Cu1 Li2 O8 W2 (space group P1̄, triclinic) / PBE+U / net magnetic moment: 0.08 μB/atom
Au4 Br2 Cl1 N3 (space group C2, monoclinic), +3% uniaxial strain along [100], other dimensions held / PBE (remark: doubtful) / density of states within about 0.2 eV of the Fermi level: 0.311 states/eV per atom
Mn1 Ni6 V1 (space group Pmm2, orthorhombic) / PBEsol / net magnetic moment: 0.45 μB/atom
Hf1 Sn1 Te4 (space group Imma, orthorhombic) / MACE-MPA-0 (machine-learned potential) / volume: 34.5 Å³/atom
As3 La1 O8 (space group Cm, monoclinic) / LAK (remark: doubtful: it includes the strain energy of another functional's geometry) / formation energy: -1.75 eV/atom
Ag3 Cs1 O2 (space group P3̄m1, trigonal) / PBE / lattice constant a: 5.801 Å / lattice constant c: 5.705 Å / density: 4.879 g/cm³ / mean distance to the nearest neighbour: 2.360 Å / shortest distance from Cs to its first shell of neighbours: 3.713 Å / longest distance from Cs to its first shell of neighbours: 4.068 Å
TiGe3O6 (space group P4/mmm) / SevenNet-l3i5 (machine-learned potential) / lowest optical phonon at the zone centre (negative if imaginary): -278.6 cm⁻¹
Al3 P2 Sb1 (space group Imm2, orthorhombic) / PBE / volume: 23.6 Å³/atom
C1 N1 Ti2 (space group Imm2, orthorhombic) / vdW-DF-cx / density of states within about 0.2 eV of the Fermi level: 0.676 states/eV per atom / mean Fermi velocity: 2.524 10⁵ m/s
Sn7Si (space group P3m1), +0.75% biaxial strain in the (10-10) plane / r2SCAN+D3(BJ)-ATM / energy relative to the unstrained cell: 1.161 meV/atom / mean in-plane stress, positive in tension: 0.743 GPa
K3SI (space group R3) / PET-MAD-S 1.6 (machine-learned potential) / elastic constant C44: 9.67 GPa / Poisson's ratio (Hill average): 0.292 / longitudinal speed of sound in a polycrystal: 3.109 km/s / transverse speed of sound in a polycrystal: 1.684 km/s / elastic Debye temperature: 159.6 K
Hf1 O3 Sn1 (space group I4/m, tetragonal) / PBEsol / hole mass (harmonic mean over directions): 1.054 m_e
Hg1 I4 Mg1 (space group P4̄m2, tetragonal), +0.75% biaxial strain in the (001) plane / PBE+D3(BJ) / energy relative to the unstrained cell: 0.276 meV/atom / mean in-plane stress, positive in tension: 0.149 GPa
Ag1 Cd1 O4 V1 (space group Pnma, orthorhombic), -1.2% uniaxial strain along [001] / PBE / longest distance from O to its first shell of neighbours: 1.790 Å / mean transverse strain: 0.432 %
Bi1 Cl12 Cs4 Ta1 (space group R3̄m, rhombohedral), +1% biaxial strain in the (0001) plane / PBE0@PBE / calculated band gap: 3.09 eV
Al1 O3 Y1 (space group R32, rhombohedral), +2.4% uniaxial strain along [1-100], other dimensions held / MACE-MPA-0 (machine-learned potential) (remark: without LO-TO splitting) / highest zone-center phonon frequency: 656 cm-1